Simulation summary

Task: estimate the DFT (r2SCAN) result for Lu4Ru7Ge6 (Im-3m).
Answer: minimum ruthenium–germanium bond distance d$_{min}$ 2.57 angstrom and minimum lutetium–ruthenium bond distance d$_{min}$ 2.91 angstrom

Q: What does DFT (r2SCAN) give for cubic MgRhCu$_{2}$ (F$\bar{4}$3m, cubic)?
A: The R at λ = 450 nm is 53 %, the R at λ = 550 nm is 56 %, the R at λ = 633 nm is 62 % and the R at λ = 650 nm is 62 %.